DFT (PBE) gives Pt9Au3Cd4 (space group Pm) a magnetic moment of 0.00 μB per atom.

r2SCAN+rVV10 gives CsHf3Bi2Sb3 (space group P63/mmc) a magnetic moment of 0.00 μB per atom.

DFT (PBE) gives CeTa3 (space group Pm-3m) a magnetic moment of 0.00 μB per atom.

r2SCAN+rVV10 gives half-Heusler MgPdSb a magnetic moment of 0.00 μB per atom.

r2SCAN+rVV10 predicts that Li2ThBi2 (space group P-3m1) has a magnetic moment of 0.00 μB per atom.

DFT (PBE) predicts that Y2OsBI (space group P-6m2) has a magnetic moment of 0.00 μB per atom.

r2SCAN meta-GGA predicts that wurtzite BeTe has a magnetic moment of 0.00 μB per atom.

r2SCAN meta-GGA predicts that Ni2MnAl (space group Fm-3m) has a magnetic moment of 1.20 μB per atom.

r2SCAN meta-GGA predicts that Sc2Ni2Sn (space group P4/mbm) has a magnetic moment of 0.00 μB per atom.

r2SCAN+rVV10 predicts that Rb2BiCl4F (space group Cmcm) has a magnetic moment of 0.00 μB per atom.

r2SCAN meta-GGA predicts that SrNiGe (space group Cmce) has a magnetic moment of 0.00 μB per atom.

r2SCAN meta-GGA gives CrB-type NiB a magnetic moment of 0.00 μB per atom.